## non-crystalline InGaZnO4 bearing 6.9 surface OH groups per nm², reaction O-H* + SnMe4 → O-SnMe3* + CH4 (first ligand exchange), 1.16 nm² cell
r²SCAN+rVV10 results
remark: one patch of a glass that a learned potential made
final-state Sn–O bond length (new bond): 2.05 Å

## amorphous SiO2 with 4.1 OH per nm², reaction O-H* + SnCl4 → O-SnCl3* + HCl, 1.45 nm² cell
r²SCAN+rVV10 results
remark: one patch of a glass that a learned potential made; the slab has a lower form
product-state length of the newly formed Sn–O bond: 1.97 Å